crystal	symmetry	case	theory	remark	mean Fermi velocity ⟨vF⟩ [10⁵ m/s]
1T-PtSe2	P-3m1	-	optB88-vdW	doubtful	4.000
hcp Co	-	-0.8% (0001) biaxial strain	PW91	doubtful	3.356